At the PET-OMat-S (machine-learned potential) level, Ta4V2FeRu (P4/mmm) (2 + 2 superlattice) shows an energy of formation of -0.21 eV/atom. According to LDA, CuZr₄As (P4/mcc, no. 124) has a density of states within about 0.4 eV of the Fermi level of 0.941 states/eV per atom. At the PBEsol level, RhNiW (Amm2, no. 38) ((1,1) superlattice) shows an energy of formation of -0.16 eV/atom. At the rVV10 level, GaHf₂ (I4/mcm, no. 140) shows a density of states within about 0.4 eV of the Fermi level of 1.026 states/eV per atom. At the PET-OMat-S+D3(BJ) (machine-learned potential) level, BiSeCl (P63mc) shows a shear modulus (Hill average) of 12.80 GPa, a Young's modulus (Hill average) of 32.92 GPa, an elastic constant C11 of 59.22 GPa, an elastic constant C12 of 23.01 GPa, an elastic constant C13 of 14.00 GPa and an elastic constant C33 of 28.86 GPa. According to r2SCAN, Y₁₀BC (P2₁/m, no. 11) ((2,2) superlattice) has a mean distance from C to its 6 nearest neighbours of 2.474 Å and a mean distance from B to its 6 nearest neighbours of 2.583 Å. At the SCAN level, Ag₂BaSbAs (I4mm, no. 107) ((1,1) superlattice) (remark: doubtful: it includes the strain energy of another functional's geometry) shows an energy of formation of -0.55 eV/atom. At the HSE06 level, tungsten trioxide (P6₃, no. 173) (remark: doubtful: two programs disagree under PBEsol) shows a calculated band gap of 3.65 eV. In experiments on WO3 (phase not stated), the band gap is 2.7 eV (indirect, approximate). At the r2SCAN level, Cu₄Mg₂CaSr (P4/mmm, no. 123) ((2,2) superlattice) shows an energy of formation of 0.02 eV/atom. According to PBEsol, InTi₃Zr₃Hf (P3m1, no. 156) ((2,2) superlattice) has a volume of 19.9 Å³/atom. According to r2SCAN, SnGeSe₄ (P222₁, no. 17) ((2,2) superlattice) (remark: doubtful) has a hole mass (harmonic mean over directions) of 0.514 m_e. According to WC+SOC, 3C-silicon carbide has a hole mass (harmonic mean over directions) of 0.496 m_e. When SiC (F-43m) is measured, the hole mass is 0.45 m_e (3C). At the rMS-RPBEl level, Ti2Fe2Ir2AlGa (P-4m2) (2 + 2 superlattice) shows a volume of 13.3 Å³/atom. At the PBEsol+DMFT level, RhCoBaP₂ (I4̄m2, no. 119) shows a calculated band gap of 0.00 eV. According to r2SCAN, Ni₂W (Cmcm, no. 63) has a volume of 12.2 Å³/atom. At the PBEsol level, TiRu (P4/nmm) shows a density of states within about 0.4 eV of the Fermi level of 0.884 states/eV per atom. At the r2SCAN level, AgKRbP (Ama2, no. 40) shows an energy of formation of -0.42 eV/atom. At the PBEsol+DMFT level, MoHf₄ (C2/m, no. 12) shows a largest lasting moment of a d shell in the paramagnet of 0.093 μB, a largest instantaneous moment of a d shell of 1.733 μB and a mass enhancement of the quasiparticles of 1.025. At the r2SCAN level, RhIr₂Co₂ (P4/m, no. 83) ((1,1) superlattice) shows a volume of 13.0 Å³/atom. At the HSE06 level, RuFeSi₄ (P4/mmm, no. 123) ((1,1) superlattice) shows a density of states within about 0.4 eV of the Fermi level of 0.210 states/eV per atom. At the PBEsol+SOC level, TmPdSb (F-43m) shows a density of states within about 0.4 eV of the Fermi level of 2.401 states/eV per atom, a largest spin moment on one atom of 1.317 μB and a largest orbital moment on one atom, in size of 2.549 μB. At the PBEsol level, Cd₂HgMgSe₄ (I4̄, no. 82) ((1,1) superlattice) shows a mean electron mass of 0.06 m_e. At the TM level, AuLiSe (Cmcm, no. 63) shows a mean electron mass of 0.39 m_e. According to r2SCAN, Pb₂PtYb (P4/mmm, no. 123) has a mean distance to the nearest neighbour of 3.200 Å and a mean distance from Pb to its 12 nearest neighbours of 3.202 Å. At the HISS level, C15 Cr₂Hf shows a density of states within about 0.4 eV of the Fermi level of 0.432 states/eV per atom, a shear modulus (Hill average) of 50.02 GPa, a Young's modulus (Hill average) of 139.7 GPa, an elastic constant C11 of 258.4 GPa, an elastic constant C12 of 206.9 GPa and an elastic constant C44 of 77.83 GPa. According to MS2, Al₂Tl₂P₂SbAs (Pmm2, no. 25) ((1,1) superlattice) has a calculated band gap of 0.32 eV. According to PBEsol, Pt₂Pd₂V (P4/m, no. 83) ((1,1) superlattice) has a density of states within about 0.4 eV of the Fermi level of 1.119 states/eV per atom. At the WC level, ZnMgSr₂P₂F₂ (P4̄m2, no. 115) ((1,1) superlattice) shows a transverse speed of sound in a polycrystal of 2.987 km/s and an elastic Debye temperature of 373.1 K. According to PBEsol, MoCs₂I₆ (P3̄m1, no. 164) has a density of states within about 0.4 eV of the Fermi level of 0.424 states/eV per atom, a spin polarisation near the Fermi level of 85.96 % and a largest spin moment on one atom of 1.635 μB. According to PBEsol0, MoWAsPBr₂ (P3m1, no. 156) ((1,1) superlattice) has a calculated band gap of 1.41 eV. At the r2SCAN+D3(BJ) level, a sheet of GaSe shows an ionization energy of 6.02 eV. According to HSE06+D3, LuTaS4 (P2/m) has a density of 5.844 g/cm³, a mean distance to the nearest neighbour of 2.472 Å, a lattice constant a of 5.944 Å, a lattice constant b of 3.608 Å, a lattice constant c of 6.414 Å and a β of the conventional cell of 90.58 °.